monoclinic ordered Hf0.6Zr0.4N in C2/m | GGA-PBEsol | formation energy -1.97 eV/atom
SnPtSe4 in C2/m, sheet, 1 layer | GGA-PBEsol (remark: doubtful: it includes the strain energy of another functional's geometry) | formation energy -0.36 eV/atom
tetragonal Zn3SiO5 in P4/nmm | GGA-PBE | formation energy -1.80 eV/atom
rhombohedral Y2ScGaN4 in R3m | GGA-PBE (remark: doubtful: it includes the strain energy of another functional's geometry) | formation energy -1.30 eV/atom
hexagonal Sr6GaN5 in P63/mcm | GGA-PBEsol (remark: doubtful: it includes the strain energy of another functional's geometry) | formation energy -0.71 eV/atom
β-germanium(IV) nitride in P63/m | GGA-PBE (remark: doubtful) | formation energy 0.01 eV/atom [experimental value: Ge3N4 (phase not stated): formation enthalpy -68.2 kJ/mol (298 K)]
cubic KAg3 in Pm-3m | GGA-PBE | formation energy 0.27 eV/atom
hexagonal Pt6GeGaSi in P-6 | GGA-PBEsol | formation energy -0.51 eV/atom